crystal	symmetry	case	theory	result
RhP2	Pa-3	-	DFT-PBE	E_f -0.53 eV per atom
LiFePO4 (lithium ferrophosphate)	#63	element: Fe	PBEsol+U+V	average Hubbard interaction ⟨U⟩ by the linear-response (LR) method 7.48 eV; metal–ligand Hubbard ⟨V⟩ (LR) 0.99 eV; d character of the VBM (PBEsol+U+V) 18 %
MgV2B6	#191	-	DFT (r2SCAN)	V/N 8.2 Å3/atom
LuTaO3(TeO3)	Pna21	-	r2SCANh	V/N 13.3 Å3/atom